Simulation summary

Nb_6 cluster on the clean wurtzite ZnO(10-10) surface, unreacted with the surface by DFT-PBEsol (remark: the same calculation in r2SCAN+rVV10 missed its lab check; a larger cell may hold a lower, longer shape; rests on an intact structure that is metastable against reacting with the surface; the flat form isn't level) → energy of the heaped or upright form relative to the flat-lying form -0.67 eV
5-atom aluminum cluster supported on β-Si3N4(10-10) bearing 4.5 NH2 and 4.5 NH per square nanometre, unreacted with the surface by DFT-PBEsol (remark: the same calculation in r2SCAN+rVV10 missed its lab check; the flat form isn't level) → energy of the heaped or upright form relative to the flat-lying form -0.36 eV
Au_4 on single-layer MoSe2, unreacted with the surface by DFT-PBEsol (remark: the same calculation in r2SCAN+rVV10 missed its lab check; the flat form isn't level) → energy of the heaped or upright form relative to the flat-lying form -0.95 eV
a 3-atom Bi cluster on hydroxylated monoclinic HfO2(-111), with 2.3 terminal OH and 2.3 bridging OH per nm², unreacted with the surface by DFT-PBEsol (remark: the same calculation in r2SCAN+rVV10 missed its lab check) → energy of the heaped or upright form relative to the flat-lying form -0.02 eV
Sb_3 on unpassivated Si(100) p(2×2) (buckled-dimer reconstruction), unreacted with the surface by r²SCAN+rVV10 (remark: this method missed its lab check) → energy of the heaped or upright form relative to the flat-lying form 0.50 eV
supported Al_5 cluster on 1L HfS2 (1T polytype), unreacted with the surface by DFT-PBEsol (remark: the same calculation in r2SCAN+rVV10 missed its lab check) → energy of the heaped or upright form relative to the flat-lying form -0.13 eV
3-atom Bi cluster on the bare MgO(100) surface, unreacted with the surface by rev-vdW-DF2 (remark: the same calculation in r2SCAN+rVV10 missed its lab check; the heaped form may be barely stable, or a saddle; the flat form isn't level) → energy of the heaped or upright form relative to the flat-lying form 0.43 eV
a 2-atom Co cluster on α-cristobalite SiO2(101) with 4.9 Cl per nm², unreacted with the surface by HSE06+D3(BJ)//r²SCAN+rVV10 (remark: the same calculation in r2SCAN+rVV10 missed its lab check; rests on an intact structure that is metastable against reacting with the surface; the flat form may be barely stable, or a saddle) → energy of the heaped or upright form relative to the flat-lying form 0.17 eV
6-atom Pd cluster on the bare AlN(10-10) surface, unreacted with the surface by DFT-PBEsol (remark: the same calculation in r2SCAN+rVV10 missed its lab check; a larger cell may hold a lower, longer shape) → energy of the heaped or upright form relative to the flat-lying form 0.29 eV
Zn 4-atom cluster supported on TiN(111) with a complete O layer occupying the next layer of N sites, unreacted with the surface by DFT-PBEsol (remark: the same calculation in r2SCAN+rVV10 missed its lab check; a larger cell may hold a lower, longer shape; an idealized termination) → energy of the heaped or upright form relative to the flat-lying form 0.57 eV
a 5-atom Pd cluster on a free monolayer of MoS2, with one top S in 16 missing, unreacted with the surface by DFT-PBEsol (remark: the same calculation in r2SCAN+rVV10 missed its lab check; the flat form isn't level) → energy of the heaped or upright form relative to the flat-lying form 0.22 eV
4-atom Fe cluster on the bare ZrN(100) surface, unreacted with the surface by r²SCAN+rVV10 (remark: this method missed its lab check; its magnetic state differs between methods) → energy of the heaped or upright form relative to the flat-lying form 0.84 eV
cluster of 2 Pt atoms on the clean rutile TiO2(110) surface, unreacted with the surface by DFT-PBEsol (remark: the same calculation in r2SCAN+rVV10 missed its lab check; the heaped form may be barely stable, or a saddle; depends on the slab's thickness) → energy of the heaped or upright form relative to the flat-lying form 1.03 eV
Re_4 on monolayer h-BN, unreacted with the surface by r²SCAN+rVV10 (remark: this method missed its lab check; the flat form isn't level) → energy of the heaped or upright form relative to the flat-lying form 0.19 eV
supported W_3 cluster on bare m-ZrO2(-111), unreacted with the surface by DFT-PBEsol (remark: the same calculation in r2SCAN+rVV10 missed its lab check; rests on an intact structure that is metastable against reacting with the surface) → energy of the heaped or upright form relative to the flat-lying form 0.55 eV
a 5-atom Rh cluster on bare IrO2(110), unreacted with the surface by r²SCAN+rVV10 (remark: this method missed its lab check; the thin slab distorts) → energy of the heaped or upright form relative to the flat-lying form -0.60 eV
Sb_4 on the Ru(0001) surface with θ_H = 1 ML in fcc hollows, unreacted with the surface by DFT-PBEsol (remark: the same calculation in r2SCAN+rVV10 missed its lab check) → energy of the heaped or upright form relative to the flat-lying form 1.88 eV
cluster of 3 bismuth atoms on the tungsten (110) surface with half a monolayer of oxygen ordered (2×1) in threefold hollow sites, unreacted with the surface by RPBE (remark: the same calculation in r2SCAN+rVV10 missed its lab check) → energy of the heaped or upright form relative to the flat-lying form 1.19 eV